Computed values

According to MACE-MPA-0 (machine-learned potential), cubic barium stannate (Pm-3m, No. 221) has a polycrystalline shear modulus in the Voigt-Reuss-Hill approximation of 83.01 GPa, a Young's modulus E in the Hill approximation of 206.1 GPa, an elastic stiffness coefficient c11 of 246.6 GPa, an elastic stiffness coefficient c12 of 76.03 GPa, an elastic stiffness coefficient c44 of 81.51 GPa and a ν (Hill average) of 0.241. When it is measured, the shear modulus is 99.9 GPa (ceramic, 298 K, 95% dense), the Young's modulus is 244 GPa (cubic, ceramic, 298 K, about 95% dense) and the Poisson's ratio is 0.22 (cubic, ceramic).

According to MACE-MPA-0 (machine-learned potential), Cd₂SeTe (R3m, No. 160) (using the Hg₂SeTe cell parameters) has a polycrystalline shear modulus in the Voigt-Reuss-Hill approximation of 12.87 GPa, a Young's modulus E in the Hill approximation of 34.13 GPa, an elastic stiffness coefficient c11 of 54.34 GPa, an elastic stiffness coefficient c12 of 24.01 GPa, an elastic stiffness coefficient c13 of 19.71 GPa and an elastic stiffness coefficient c33 of 59.58 GPa.